{"compound": "trigonal Se4 Te2 V3", "space_group": "P3m1, No. 156", "system": "FM", "method": "rev-vdW-DF2", "energy of formation [eV/atom]": -0.54}